[r²SCAN+U] flinkite (Mn₃(AsO₄)(OH)₄): net magnetization = 0.00 μB per atom
[r2SCAN] NiPdCu [I4mm]: bulk modulus = 174 GPa
[r²SCAN+rVV10] WZn₃As₄ [P3m1]: density = 7.18 g/cc, energy above the lowest-energy combination of other phases = 275 meV per atom, cohesive energy (E_coh) = 3.11 eV per atom, total density of states (TDOS) at EF = 0.28 per eV per atom
[r2SCAN] MnCo₃Ni₄Ge₄ [Pnnm]: bulk modulus = 167 GPa
[r²SCAN+U] Ag₂Cu₂O₃ [I4₁/amd] (remark: not an altermagnet): current spin polarization P (maximized over direction) = 0.00 %, maximum altermagnetic spin splitting = 0.00 eV, average AM spin splitting = 0.000 eV
[HSE06] CaCu₃O₄ [Pm3̄n]: calculated energy gap = 2.38 eV
[r2SCAN] ordered In₀.₅Ga₀.₅O [Pbca]: calculated smallest direct gap = 1.12 eV
[r²SCAN+rVV10] La₂FeRhTe₆ [P3̄m1]: density = 6.63 g/cc, energy above the lowest-energy combination of other phases = 312 meV per atom, cohesive energy (E_coh) = 4.24 eV per atom, total density of states (TDOS) at EF = 0.28 per eV per atom
[derived from r²SCAN and from AFQMC on cohesion (with the RPA's size correction)] LiScO₂ [I4₁/amd]: volumetric cohesive energy E_coh/V from auxiliary-field QMC = 0.595 eV/Å³
[r²SCAN+rVV10] ordered ZnSb₀.₅As₀.₅ [P2₁2₁2₁]: calculated energy gap = 0.31 eV
[r2SCAN] AcFeNiGe₂ [I4̄m2], (001) facet: E_vac − EF = 2.27 eV
[r²SCAN+rVV10] NiP₂Se₇ [C2]: ΔEf = -0.05 eV per atom
[PBEsol] Co₄Pd₆Pt₄Be [I4/mmm]: shear modulus = 85 GPa, E-modulus = 226 GPa
[r2SCAN] ScZr3N5 [Cm]: volume = 13.1 Å³/atom
[r2SCAN] BeB₁₂N₂ [R3̄m]: volume = 7.2 Å³/atom
[r2SCAN] Ba3Sr6La6Al6Re4O35 [C2/m], (20-1) surface: E_surf = 1.38 J m⁻²
[r2SCAN] LaYIn₄ [P6/mmm]: density = 7.11 g/cc, energy above the lowest-energy combination of other phases = 29 meV per atom, cohesive energy (E_coh) = 3.55 eV per atom, total density of states (TDOS) at EF = 0.54 per eV per atom
[HSE06, on r²SCAN+rVV10's cells] LiZn₄AlSe₆ [P3]: HSE06 band gap change under 1% in-plane tensile strain = -31 meV
[r²SCAN+rVV10] BiMnV2Te2 [P-3m1]: highest magnetic moment on any atom = 4.22 μB, magnetic polarization J = 0.34 T, absolute DOS spin polarization at EF = 78 %, energy of the lowest non-ferromagnetic order relative to the ferromagnetic state = -83.8 meV per magnetic atom
[r2SCAN] La₃Si₃Sb [C2/m]: ΔEf = -0.95 eV per atom
[r2SCAN] Nb3Fe10Ga7 [Immm]: volume = 13.3 Å³/atom
[r2SCAN] Zr₃Pd₄As₄ [Pm]: net magnetization = 0.00 μB per atom
[r²SCAN+U] MnFe₄In₅O₁₅ [Cmcm]: volume = 11.8 Å³/atom
[r2SCAN] SrPdSc₂O₆ [P6₃/mcm]: calculated smallest direct gap = 2.67 eV
[r²SCAN+U] Cu24Fe2O15 [C2]: ΔEf = -0.68 eV per atom
[r²SCAN+rVV10] Ge₅OSe₄ [P3̄]: calculated energy gap = 0.20 eV
[r²SCAN+rVV10] Y₂Sc₂ZrP₃ [P2₁/c] (remark: the magnetic order is undecided): net magnetization = 0.05 μB per atom
[r²SCAN+rVV10] CrHfO₅ [C2/m]: density = 5.89 g/cc, energy above the lowest-energy combination of other phases = 33 meV per atom, cohesive energy (E_coh) = 6.12 eV per atom
[r²SCAN+rVV10] Ta₂NiO₄Se₂ [C2/c]: ΔEf = -2.11 eV per atom
[optB88-vdW] Nb₂SeS₂ [P2₁/c]: net magnetization = 0.00 μB per atom
[PBEsol+DMFT at 600 K] Ti₂Si₂O₇ [C2/m], double counting: following, bands: pbesol, kelvin: 600: share of a single magnetic ion species in the poorer gap edge's states by dynamical mean field theory (DMFT) = 91 %
[r²SCAN+U] Mg₄VO₅ [I4/mmm]: density = 3.99 g/cc, energy above the lowest-energy combination of other phases = 9 meV per atom